Computed values

| formula | case | method | remark | result |
|---|---|---|---|---|
| otherwise clean GaSb(110) | reaction PH2* → PH* + H* (decomposition of an adsorbed fragment; the group's H moves to a surface Sb atom that is three or more bonds from its site, and its P atom bonds to a surface Ga atom that is two bonds from its site) at two bonded surface atoms (Ga-PH2 and Sb-H), 1.58 nm² cell | r2SCAN+rVV10 | the surface rearranged as it relaxed | ZPE contribution to the activation energy -0.09 eV; ΔE_ZPE of the reaction -0.04 eV |
| bare InAs(110) surface | etch step *InF + F2(g) → *InF-F + F (on 1 As), where F is shared with In (F2 splitting its F-F bond; once the site has reacted with 1 F2), 1.57 nm² supercell | r2SCAN+rVV10 | the saddle covers only a later part of the step | ZPE correction to the activation energy (from the start of the reaction path) -0.01 eV; zero-point vibrational energy correction to the TS energy, with separated reactants as the zero of energy 0.02 eV |